Simulation summary

A carbon-on-boron substitution (C_B) in cubic BN (charge -1, C relaxed off the site) was studied in HSE06, where its distance from C to N (the 4th nearest N among the neighbors of C and of its starting site) equals 2.34 Å and its stretching force constant between C and N (the 4th nearest N among the neighbors of C and of its starting site) equals 1.3 eV/Å².

Within r2SCAN, a carbon-on-silicon substitution (C_Si) in beta-N₄Si₃ (charge -2, C relaxed off the site) is found to have a distance from C to N (the 4th nearest N among the neighbors of C and of its starting site) of 2.83 Å and a stretching force constant between C and N (the 4th nearest N among the neighbors of C and of its starting site) of 0.0 eV/Å².

A carbon-on-aluminum substitution (C_Al) in AlN (charge -1, C relaxed off the site) was studied in r2SCAN, where its distance from C to N (the nearest N among the neighbors of C and of its starting site) equals 1.58 Å, its stretching force constant between C and N (the nearest N among the neighbors of C and of its starting site) equals 3.8 eV/Å², its distance from C to N (the 2nd to 3rd nearest N among the neighbors of C and of its starting site) equals 1.60 Å, its stretching force constant between C and N (the 2nd to 3rd nearest N among the neighbors of C and of its starting site) equals 3.7 eV/Å², its distance from C to Al (the 2 nearest Al among the neighbors of C and of its starting site) equals 2.22 Å and its stretching force constant between C and Al (the 2 nearest Al among the neighbors of C and of its starting site) equals 3.5 eV/Å².